Calculated properties

Sr2CaO3 in Fddd; DFT (r2SCAN); calculated electronic band gap: 3.9 eV